KSc2F7 (Cmmm) | r2SCAN meta-GGA | formation energy per atom: -4.1 eV atom⁻¹